Relaxed structures from a DFT study of the gas-phase abstraction ScCp2Cl + SiCl3 → ScCp2 + SiCl4

They can include metastable forms and fragments. Learned potentials proposed many of the starting structures.

The reactants' complex (10 C, 4 Cl, 10 H, 1 Sc and 1 Si atoms, doublet), relaxed in ωB97X-D3(BJ):
26
pbc="F F F"
Sc -0.146 0.074 0.03
C 0.172 -1.97 1.326
H 0.138 -1.919 2.414
C 1.324 -1.803 0.521
H 2.336 -1.609 0.88
C 0.933 -1.962 -0.836
H 1.586 -1.896 -1.706
C -0.458 -2.195 -0.867
H -1.063 -2.323 -1.763
C -0.935 -2.185 0.47
H -1.971 -2.33 0.782
C 0.856 1.978 1.209
H 1.859 2.305 0.934
C -0.357 2.439 0.635
H -0.45 3.167 -0.171
C -1.425 1.759 1.265
H -2.482 1.874 1.027
C -0.876 0.863 2.214
H -1.44 0.19 2.86
C 0.537 1.006 2.184
H 1.252 0.459 2.8
Cl -1.826 0.574 -1.761
Cl 1.002 2.209 -4.879
Si -0.033 1.068 -3.469
Cl 0.046 -0.848 -4.212
Cl 1.422 1.074 -1.889
